According to hybrid DFT (HSE06), OsK₂Cs₂O₄ (C2/m, #12) has a lattice parameter a of 9.488 angstrom, a cell length b of 6.460 angstrom, a cell length c of 6.798 angstrom, a crystal density of 4.920 g/cm3, an average nearest-neighbor distance ⟨d_NN⟩ of 2.318 angstrom and an angle β between the conventional lattice vectors a and c of 104.3 degrees.

According to hybrid DFT (HSE06), Ta2AlRh5 (P4/mmm) (far pair) has a near-Fermi-level density of states (DOS, window half-width ≈ 0.4 eV) of 0.235 states/eV per atom.

At the DFT-PBEsol level, a neutral vacant iron site in cubic Laves phase Fe₂Yb (24-atom cell) shows an average outward relaxation of the first-neighbor shell around the defect of 0.123 angstrom and a largest atomic shift in the host crystal of 0.155 angstrom.

At the DFT (r2SCAN) level, a neutral vacant oxygen site (site 4 of 7) in Zn₃CdMg₃O₇ (Cm, #8) (28-atom cell, from the pure elements) shows a defect formation enthalpy ΔH_f of 3.4 eV.

At the DFT-PBEsol level, the BaTeI (010) surface (Immm, #71) (9.7 Å film) shows a conduction band minimum below the vacuum level of 3.7 eV.

At the hybrid DFT (HSE06) level, Cu₅Pd₇ (C2/m, #12) shows a near-Fermi-level density of states (DOS, window half-width ≈ 0.4 eV) of 0.560 states/eV per atom.

At the MS1 level, Pt substituting for Ru in RuNi7 (Fm-3m) (1 in 4) (remark: doubtful: it includes the strain energy of another functional's geometry) shows a ΔE_sub of -1.0 eV.

According to HISS, Fe2Al3Si (Fd-3m) has a near-Fermi-level density of states (DOS, window half-width ≈ 0.4 eV) of 0.265 states/eV per atom.